Simulation summary

IrSeF (space group No. 156) was studied in LDA (remark: doubtful: it relaxed to a cell whose proportions differ from the given one's by over 8%), where its shear modulus (Hill average) equals 34.07 GPa, its Young's modulus (Hill average) equals 88.65 GPa, its elastic constant C11 equals 205.1 GPa, its elastic constant C12 equals 83.41 GPa, its elastic constant C13 equals 51.76 GPa and its elastic constant C33 equals 55.30 GPa. Within EAM (force field), AgAu3 (space group No. 139) is found to have a shear modulus (Hill average) of 31.76 GPa, a Young's modulus (Hill average) of 89.23 GPa, an elastic constant C11 of 178.3 GPa, an elastic constant C12 of 145.6 GPa, an elastic constant C13 of 144.8 GPa and an elastic constant C33 of 179.8 GPa.